DFT-r2SCAN predicts that Cd5S3SeTe (space group R3m) (remark: doubtful: the gap is so narrow that the bands may be inverted) has an electron band mass of 0.11 m₀.

HSE06@PBE gives In3GaSe3Te (space group P3m1) a calculated electronic band gap of 0.26 eV.

r2SCAN+rVV10 gives TiAl(100) (space group P4/nmm) (5.6 Å thick) (remark: doubtful: it includes the strain energy of another functional's geometry) a surface energy of 1.80 J/m^2.

vdW-DF-C09 gives CrAlO2Cl2 (space group Pmm2) a maximum site-projected spin moment of 2.837 Bohr magnetons.

rev-vdW-DF2 gives a two-dimensional (2D) nanosheet of TaWS2Te2 (space group Cm) (layer number N = 1) a density of states within about 0.2 eV of the Fermi energy of 0.694 states/eV per atom.

rSCAN gives a two-dimensional (2D) nanosheet of GeBi2Te4 (space group R3m) (2 ML) (remark: doubtful) an IP of 5.48 eV.

DFT-PBEsol predicts that the (100) surface of NbWSi4 (space group C2/m) (4.0 Å film) has an average nearest-neighbour interatomic distance of 2.517 Å, a film thickness measured between the outermost atomic centers of 2.475 Å and a minimum interatomic distance of 2.475 Å.

RPBE predicts that Ir2Cu(101) (space group I4/mcm) (7.1 Å thick) has a density of states within about 0.2 eV of the Fermi energy of 1.088 states/eV per atom.